Simulation summary

Formula, Case, Method, Remark, Encounter complex energy relative to the infinitely separated molecule and glass [eV]
amorphous carbon hydrogenated to 36 at.% H (model composition C96H54), "reaction C-C + HBr → C-Br + H-C of one molecule with one C-C bond, at one 1.58 Å bond picked for a low transition state, with the attacked C bonded to 4 C, and the leaving C to 1 H and 2 C at angles of 110° and 125° to the bond", r²SCAN on r²SCAN+rVV10 geometries, not checked against measurements; the glass is a bond-switching model; the molecule is no longer intact at the start, -1.17
vitreous GeSe, "reaction Ge-Ge + H2O → Ge-OH + H-Ge of one molecule with one Ge-Ge bond, single site chosen for a low-energy TS: bond length 2.65 Å, Ge under attack bound to 2 Se and 2 Ge, departing Ge bound to 2 Se and 2 Ge with angles of 99°, 108° and 140° to that bond", rev-vdW-DF2 on r²SCAN+rVV10 geometries, not checked against measurements; a learned potential made the glass, 0.17